Calculated properties

Calculations on Re substituting for Mo in MoNi2Si3 in R3m (1 in 4) with r2SCAN+SOC yield a substitution energy of 0.65 eV.

Calculations on a neutral Pt vacancy in Y3Pt4Ge4 in C2/m (33-atom cell) with DFT-PBEsol yield a density of states within about 0.4 eV of the Fermi level of 0.430 states/eV per atom.

Calculations on the neutral Te self-interstitial (Teᵢ) in ordered HfSe₁.₄Te₀.₆ in Cm (30 atoms per supercell, pure elements as reference) with r2SCAN+rVV10 yield a formation energy of 2.29 eV.

Calculations on a Ni-for-Zn substitution (NiZn) in CoPtZn₂ intermetallic in P4/mmm (1/16 substitution) with DFT-PBEsol yield a substitution energy of 0.62 eV.

With DFT-HSE06, we obtain for the (100) surface plane of Pt₂AuAg₈ intermetallic in C2/m (21.0-Å-thick slab) a density of states within about 0.2 eV of the Fermi level of 0.264 states/eV per atom.

Calculations on the (112̄0) surface plane of Fe₂Co intermetallic in P3̄m1 (7.9-Å-thick slab) with DFT-PBEsol yield a magnetic moment of 2.33 μB/atom.

With DFT-HSE06, we obtain for a neutral Y monovacancy (VY) in ordered YGa₁.₅Al₁.₅ in Pmmm (32 atoms per supercell, pure elements as reference) (remark: doubtful: it includes the strain energy of another functional's geometry) a formation energy of 2.83 eV.

With DFT-r2SCAN, we obtain for Ti₂ZrCoRh₂ intermetallic in I4mm a magnetic moment of 0.10 μB/atom.

With DFT-PBEsol, we obtain for the (001) surface plane of Ba₂HfO₄ (barium hafnium oxide) in I4/mmm (20.0-Å-thick slab) an ionization potential of 3.83 eV.

With DFT-r2SCAN, we obtain for Ca₃ScCu₃Au intermetallic in I4/mmm a density of 5.400 g/cm³, a mean distance to the nearest neighbour of 2.965 Å, a lattice constant a of 4.913 Å, a lattice constant c of 28.18 Å, a mean distance from Au to its 8 nearest neighbours of 2.966 Å and a mean distance from Cu to its 8 nearest neighbours of 3.020 Å.

With DFT-r2SCAN, we obtain for C14 Mg2Lu in P63/mmc a formation energy of -0.06 eV/atom.

With DFT-PBEsol, we obtain for the (110) surface plane of BaAgAsTe₃ in P2₁/m (3.9-Å-thick slab) an electron affinity of 3.64 eV.

With DFT (LDA), we obtain for TeP₂O₆ClF in P3 (remark: doubtful: it includes the strain energy of another functional's geometry) an energy of mixing from TeP2O6F2 and TeP2O6Cl2 in the P-3 structure of 1.120 meV/atom.

With DFT-PBEsol, we obtain for a (001)-oriented slab of ScNbGe (scandium niobium germanide) (ca. 7 Å thick, in the ordered crystal's own setting, outermost Sc sites occupied by As) a density of states within about 0.2 eV of the Fermi level of 0.324 states/eV per atom.

Calculations on the (100) surface plane of Rb₂NiH₄ (rubidium nickel hydride) in I4/mmm (8.8-Å-thick slab) with DFT-PBEsol yield a surface energy of 0.24 J/m2.

With DFT (LDA), we obtain for a neutral Cu antisite on the Ge site (CuGe) in wurtzite-stannite Cu₂MnGeS₄ (supercell size: 32 atoms) a net spin moment of the cell of 17 μB and a largest spin moment on one atom of 3.859 μB.

Calculations on a neutral Te antisite on the W site (TeW) (site 1 of 4) in TaW₄S₉Te in R3m (supercell size: 45 atoms) with DFT-HSE06 yield a density of states within about 0.4 eV of the Fermi level of 0.161 states/eV per atom.

Calculations on a two-dimensional crystal of ordered Hf₀.₅Zr₀.₅Se₀.₅Te₁.₅ in Cm (1L) with vdW-DF-C09 yield a density of states within about 0.2 eV of the Fermi level of 0.205 states/eV per atom.

Calculations on BaAu₂GaAl intermetallic in I4̄m2 with SG4 (remark: doubtful: it includes the strain energy of another functional's geometry) yield a formation energy of -0.55 eV/atom.

With r2SCANh, we obtain for a rubidium-for-potassium substitution in K2Ag2GeS4 in #70 (1/8 substitution) a theoretical widest gap near the Fermi level of 2.830 eV and a theoretical gap between filled and empty levels of 2.830 eV.

Calculations on a neutral Al monovacancy (VAl) (site 3 of 3) in Ti₇CuAl₆ intermetallic in P2/m (supercell size: 28 atoms) with r2SCAN+rVV10 yield a density of states within about 0.4 eV of the Fermi level of 0.902 states/eV per atom.

Calculations on a neutral Y antisite on the Ba site (YBa) (site 1 of 2) in Ba₃YSb₂O₉ in P3̄m1 (30 atoms per supercell, pure elements as reference) with DFT-HSE06 (remark: doubtful: it includes the strain energy of another functional's geometry) yield a formation energy of 2.03 eV.

Calculations on Nb₂Pd₄TlGa intermetallic in Pmmm with PET-MAD-S 1.6 (machine-learned potential) yield a volume of 16.6 Å³/atom.

Calculations on a neutral Si vacancy (site 5 of 5) in Ru8GeSi7 in P4/mmm (32-atom cell, from the pure elements) with DFT-r2SCAN yield a formation energy of 1.06 eV.

With HISS, we obtain for a Zr-for-Sr substitution (ZrSr) (14-fold site) in Sr₅As₃ (strontium arsenide) in P6₃/mcm (1/30 substitution) a density of states within about 0.4 eV of the Fermi level of 0.234 states/eV per atom.

Calculations on a two-dimensional crystal of MoTe₂ (molybdenum telluride) in P6̄m2 (4 layers thick) with rVV10 yield an ionization potential of 4.99 eV. As measured, MoTe2 (P63/mmc) has an ionisation energy of 4.9 eV ((0001) face, photoemission).

Calculations on the (001) surface of NbW6Mo5 in Immm (13.4 Å film) with DFT-HSE06 yield a theoretical band gap of 0.00 eV.

Calculations on the (112̄0) surface plane of ordered Hf₀.₅Ti₁.₅BiP in P3m1 (5.5-Å-thick slab) with DFT-HSE06 (remark: doubtful: it includes the strain energy of another functional's geometry) yield a surface energy of 1.43 J/m2.

Calculations on La₅Ag₄Sn intermetallic in P4/mmm with PET-OMat-S (machine-learned potential) (remark: without LO-TO splitting) yield a highest zone-center phonon of 121 cm-1.

Calculations on Mg₄RhNi intermetallic in I422 with DFT (LDA) (remark: doubtful: it includes the strain energy of another functional's geometry) yield a formation energy of -0.27 eV/atom.

With DFT-PBEsol, we obtain for a neutral Ru monovacancy (VRu) (next to 3 Ga and 6 U) in URuGa intermetallic in P31m (supercell size: 27 atoms) a density of states within about 0.4 eV of the Fermi level of 1.544 states/eV per atom, a spin polarisation near the Fermi level of 1.61 % and a largest spin moment on one atom of 0.137 μB.

Calculations on As substituting for Ge in CuTiGe in Pnma (12.5% As) with DFT (LDA) yield a density of states within about 0.4 eV of the Fermi level of 0.655 states/eV per atom.